Computed values

[PBE0-D3(BJ)//ωB97X-D3(BJ)] the gas-phase dissociative electron attachment e⁻ + Ru(PMe3) → Ru⁻ + PMe3 (remark: not checked against measurements; an atom's spin-orbit lowering may be too small): thermodynamic threshold (T = 0 K) = 0.70 eV
[ωB97M-V//ωB97X-D3(BJ)] electron-impact ion-pair formation of Sc⁺ and I⁻ from gas-phase ScI (remark: not checked against measurements; a ground state's spin is unsure): thermodynamic threshold (T = 0 K) = 6.43 eV
[B2GP-PLYP-D3(BJ)//ωB97X-D3(BJ)] gas-phase dissociative electron attachment e⁻ + SiF3(NHMe) → SiF2(NHMe) + F⁻ (remark: not checked against measurements): thermodynamic threshold (T = 0 K) = 3.60 eV
[PBE0-D3(BJ)//ωB97X-D3(BJ)] gas-phase dissociative electron attachment e⁻ + Ge(CH2SiMe3)Cl3 → GeCl3 + CH2SiMe3⁻ (remark: not checked against measurements): thermodynamic threshold (T = 0 K) = 2.61 eV
[r²SCAN-D4//ωB97X-D3(BJ)] gas-phase dissociative electron attachment e⁻ + SbH2Ph → SbHPh + H⁻ (remark: not checked against measurements): thermodynamic threshold (T = 0 K) = 1.94 eV
[ωB97M-V//ωB97X-D3(BJ)] electron-induced ion-pair dissociation of gaseous Rh(CO)(PH3) into CO⁺ and Rh(PH3)⁻ (remark: not checked against measurements; a ground state's spin is unsure): thermodynamic threshold (T = 0 K) = 15.65 eV
[PBE0-D3(BJ)//ωB97X-D3(BJ)] the gas-phase dissociative ionization e⁻ + GaMe3(CO) → GaMe2(CO)⁺ + CH3 + 2 e⁻ (remark: not checked against measurements): thermodynamic threshold (T = 0 K) = 8.78 eV
[PBE0-D3(BJ)//ωB97X-D3(BJ)] gas-phase ion-pair formation e⁻ + TeCl(SMe) → Te(SMe)⁺ + Cl⁻ + e⁻ (remark: not checked against measurements; a ground state's spin is unsure): thermodynamic threshold (T = 0 K) = 7.25 eV
[B2GP-PLYP-D3(BJ)//ωB97X-D3(BJ)] the gas-phase dissociative ionization e⁻ + CClBr2I → CBr2I + Cl⁺ + 2 e⁻ (remark: this method's mean absolute error is over its lab check's limit): thermodynamic threshold (T = 0 K) = 15.71 eV
[r²SCAN-D4//ωB97X-D3(BJ)] gas-phase dissociative ionization e⁻ + Nb(OMe) → Nb⁺ + OCH3 + 2 e⁻ (remark: not checked against measurements; an atom's spin-orbit lowering may be too small): thermodynamic threshold (T = 0 K) = 11.15 eV
[PBE0-D3(BJ)//ωB97X-D3(BJ)] gas-phase dissociative electron attachment e⁻ + Te(OH)(OEt) → Te(OEt) + OH⁻ (remark: not checked against measurements): thermodynamic threshold (T = 0 K) = 1.19 eV
[PBE0-D3(BJ)//ωB97X-D3(BJ)] gas-phase dissociative ionization e⁻ + AlCl2(OMe) → AlCl(OMe) + Cl⁺ + 2 e⁻ (remark: not checked against measurements): thermodynamic threshold (T = 0 K) = 17.86 eV
[r²SCAN-D4//ωB97X-D3(BJ)] gas-phase ion-pair formation e⁻ + MoCl2(NCMe) → MoCl2⁻ + MeCN⁺ + e⁻, NCMe: acetonitrile (remark: not checked against measurements): thermodynamic threshold (T = 0 K) = 11.26 eV
[r²SCAN-D4//ωB97X-D3(BJ)] electron-impact ion-pair formation from gas-phase CClBr2I giving CClBr2⁺ and I⁻ (remark: not checked against measurements): thermodynamic threshold (T = 0 K) = 6.29 eV
[CCSD(T)//ωB97X-D3(BJ)] electron-impact ion-pair formation from gas-phase TaCl3(OH) giving TaCl2(OH)⁺ and Cl⁻ (remark: not checked against measurements): thermodynamic threshold (T = 0 K) = 7.85 eV
[B2GP-PLYP-D3(BJ)//ωB97X-D3(BJ)] gas-phase dissociative ionization e⁻ + TiEtCl → TiCl⁺ + C2H5 + 2 e⁻ (remark: not checked against measurements): thermodynamic threshold (T = 0 K) = 9.49 eV